DFT results

With BLYP, we obtain for substitutional vanadium on the Mo site in Cr4MoNb (F-43m, No. 216) (on 1 of 4 sublattice sites) a density of states within about 0.4 eV of the Fermi level of 1.302 states/eV per atom.